First-principles data

Ca2CrRuO6 (P21/c) by PBEsol with ACBN0's U's -> DFT+U band gap with Hubbard U values from ACBN0 0.38 eV